DFT results

DFT (r2SCAN) predicts that Ni6O7 (R-3) has a volumetric mass density of 6.34 g/cc, an E_compound − E_competing phases of 67 meV/atom, a cohesion energy of 4.76 eV atom⁻¹ and a DOS(EF) of 0.07 per eV per atom.
r2SCAN+rVV10 predicts that the (111) Cu3Au-type InZr3 surface has an electron work function of 4.19 eV.
DFT (r2SCAN) gives the (221) surface of VCo (Pm-3m) an electron work function of 4.05 eV.
r2SCAN+rVV10, from the Fermi surface predicts that shandite-type Ni3S2Tl2 has a direction-averaged plasma frequency of 2.86 eV.
r2SCAN+rVV10 gives CaY2Se2S2 (P2/m) a lattice contribution to the thermal conductivity along a at 300 K (Boltzmann transport, r2SCAN functional) of 6.73 W/(m K), a b-axis lattice thermal conductivity at 300 K from the Boltzmann transport equation with r2SCAN of 8.14 W/(m K), a lattice thermal conductivity κL in the c direction at 300 K from the phonon BTE with the r2SCAN functional of 4.39 W/(m K), a phonon mean free path at which the normalized cumulative κL reaches 0.5 (BTE with r2SCAN, T = 300 K) of 30.3 nm, a directionally averaged lattice thermal conductivity κl at 300 K for a monoisotopic composition (Peierls–Boltzmann equation, r2SCAN) of 6.42 W/(m K) and a 4-phonon to total scattering rate ratio for heat-carrying modes (phonon BTE, r2SCAN, 300 K) of 6.4 %.
DFT (r2SCAN) predicts that Cu6Fe2Ge3S12Zn (I-4, No. 82) has a phonon mean free path at which the normalized cumulative κL reaches 0.5 (BTE with r2SCAN, T = 300 K) of 140.7 nm and a 4-phonon to total scattering rate ratio for heat-carrying modes (phonon BTE, r2SCAN, 300 K) of 13.0 %.
DFT (r2SCAN) gives the (201) surface of NaLi2Ag2 (P4/mmm) a surface energy γ of 0.43 J/m^2.
DFT (r2SCAN) gives the scandium silver sulfide Sc3AgS (Pnma, No. 62) a volumetric mass density of 4.44 g/cc, an E_compound − E_competing phases of 27 meV/atom, a cohesion energy of 4.53 eV atom⁻¹ and a DOS(EF) of 0.58 per eV per atom.
HSE06+D3 predicts that Ag2CdSSiTe3 (Cm, No. 8) has a net magnetic moment μ of 0.00 Bohr magnetons per atom.
DFT (r2SCAN) predicts that the (100) LTT Nd2NiO4 surface has a surface energy γ of 1.19 J/m^2.
DFT (r2SCAN) gives the (10-2) face of titanium vanadium carbide Ti5VC3 (C2/m, No. 12) an electron work function of 3.73 eV.
DFT (r2SCAN) gives the (201) surface of SrPd4Si2 (P42/mnm) a surface energy γ of 1.19 J/m^2.
hybrid DFT (HSE06) gives Al2O11Te4 (P1, No. 1) an average volume per atom of 18.6 A^3/atom.
DFT (r2SCAN) predicts that ordered In0.75Ga0.25N (Cm, No. 8) has a r2SCAN electronic dielectric constant of 8.22.
DFT (r2SCAN) gives BNTi2 (Cmcm, No. 63) a relative spread of the superconducting gap over the Fermi surface (r2SCAN, with any SOC correction) of 251 %, an intrinsic London penetration depth from r²SCAN, with any correction for spin-orbit coupling of 61 nm, a ξ_clean of 1173 nm, a product λ⟨ω²⟩ of EPC constant and mean square phonon frequency in r2SCAN, with any SOC correction of 760 meV² and an ω_log (r2SCAN, with any SOC correction) of 34.9 meV.
hybrid DFT (HSE06) gives trirutile-type nickel tantalate (temperature: 300) (remark: without scattering by spins) a mean lattice contribution to the thermal conductivity at 300 K with all elements monoisotopic (Boltzmann equation, HSE06) of 6.64 W/(m K).
perturbation theory (r2SCAN) predicts that Hg2MgSSe2 (Cmc2_1, No. 36) has an ε∞ used in AMSET of 7.2.
Meep, on r2SCAN gives Ca3Al intermetallic (P6_3/m, No. 176) a 365 nm extinction ratio as a wire-grid polarizer of 12.3 dB and an optical transmission through the wire-grid polarizer (WGP) at 365 nm of 56 %.
r2SCAN, for one domain at 0 K gives CuZn2GaS4 (I-42m) an absolute value of the piezoelectric charge constant d33 along the c axis of 0.0 pC/N.
hybrid DFT (HSE06) gives ordered ZrSe1.5S0.5 (Pm, No. 6) a calculated minimum direct energy gap of 1.32 eV.
hybrid DFT (HSE06) gives the magnesium cadmium oxide Mg2CdO3 (Cmc2_1, No. 36) an average volume per atom of 13.1 A^3/atom.
DFT (r2SCAN) gives the niobium carbide Nb3C (Immm, No. 71) a volumetric mass density of 7.99 g/cc, a cohesion energy of 6.84 eV atom⁻¹ and a DOS(EF) of 0.72 per eV per atom.
Boltzmann equation in r2SCAN gives the hafnium telluride HfTe4 (P4/mcc, No. 124) a wave-like tunneling fraction of the lattice thermal conductivity at 300 K from the Boltzmann transport equation with r2SCAN of 2.37 % and a mean phonon Γ/ω (r2SCAN, 300 K) of 1.3 %.
r2SCAN+rVV10 predicts that SbTeY (Pnma, No. 62) has an average volume per atom of 28.2 A^3/atom.